DFT results

Formula, System, Theory, Remark, F_restoring on HF at t = 134.8 fs [eV/Å], F_restoring on HF at t = 163.3 fs [eV/Å], F_restoring on HF at t = 197.8 fs [eV/Å]
reconstructed amorphous SiO2 with free OH after addition of HF at 5.5 per nm², "recoil ejection of HF from the surface, E_recoil = 1.144 eV applied to HF as a whole along the outward surface normal, no covalent bond to the surface, F 2.78 Å below the topmost atom, 1.45 nm² surface cell, 0 K, one trajectory", r²SCAN molecular dynamics, "may be off, as the trajectory didn't conserve energy well; a learned potential made the glass", 0.20, 0.18, 0.09